According to DFT-r2SCAN, Pd₂RhYB in P4/mmm has a quadrupole coupling size (Pd) of 148 MHz, a highest NQR line (Pd) of 43.3 MHz, a field gradient Vzz (B) of -0.29 ×10²¹ V/m², a field gradient's asymmetry (B) of 0.00, a quadrupole coupling size (B) of 0.282 MHz and a highest NQR line (B) of 0.141 MHz. At the DFT-r2SCAN level, Mo2AlB2 in P4/mbm shows a mean Bader basin volume (Mo) of 14.5 Å³, a mean Bader basin volume (Al) of 4.6 Å³ and a mean Bader basin volume (B) of 10.3 Å³. At the DFT-r2SCAN level, InAgLa₂ in Pmm2 shows an interband ε2 (3 eV) of 11 and an interband ε2 (5 eV) of 6.9. According to DFT-HSE06, CsRbGeO2S in C2/m has a calculated band gap of 4.10 eV. According to DFT-r2SCAN, SnAl₃Y₂ in Pmm2 has a mean Bader charge (Y) of 1.54 e, a mean Bader charge (Al) of -0.28 e and a mean Bader charge (Sn) of -2.25 e. According to DFT-r2SCAN, Ni₄Ti₂ZrSb₄ in I4̄2m has an electron density of states mass of 2.9 m_e, an effective density of conduction states at 300 K of 1.3e+20 per cm³, a distance to the next conduction band of 0.00 eV, a hole mass of 1.2 m_e, a hole density of states mass of 6.3 m_e and an effective density of valence states at 300 K of 4e+20 per cm³. According to DFT-r2SCAN, AgZnGa2 in Pmna has an absorption of a small sphere in water (400 to 700 nm) of 7.2 μm²/μm³ and an absorption of a small sphere in water (700 to 1350 nm) of 2.2 μm²/μm³. At the r2SCAN+U+rVV10 level, RbMnBr₃ (rubidium manganese bromide) in P6₃cm shows a nearest neighbours (Mn–Br) of 2.67 Å and a nearest neighbours (Rb–Br) of 3.51 Å. According to DFT-r2SCAN, GaRh₃ in Pmmn has a width of hyperbolic range of 0.00 eV and a mean interband ε2 from 800 to 2500 nm of 67. At the r2SCAN+rVV10 level, C13H10ClNO in P-1 shows an electrons per atom (filled shells, C 2p) of 2.8, a band centre from the valence band top (filled shells, C 2p) of -4.79 eV, an electrons per atom (filled shells, H 1s) of 0.7, a band centre from the valence band top (filled shells, H 1s) of -5.95 eV, an electrons per atom (filled shells, O 2p) of 4.7 and a band centre from the valence band top (filled shells, O 2p) of -3.15 eV. At the DFT-r2SCAN level, Sr2Cu2In3 in C2/m shows a states at the Fermi level per eV per atom of its element (Sr 4d) of 0.49, a states at the Fermi level per eV per atom of its element (Cu 3d) of 0.097, a states at the Fermi level per eV per atom of its element (In 5s) of 0.061 and a states at the Fermi level per eV per atom of its element (In 5p) of 0.45. According to r2SCAN+rVV10 shifted to the HSE06 gap, C₂₀H₁₅ClN₂O in P1̄ has a refractive index at long wavelengths of 1.94, an electronic permittivity of 3.78, a refractive index at 589 nm of 2.11, a birefringence at long wavelengths of 0.461, a birefringence at 589 nm of 0.616 and an onset of direct absorption at 1 per μm of 2.42 eV.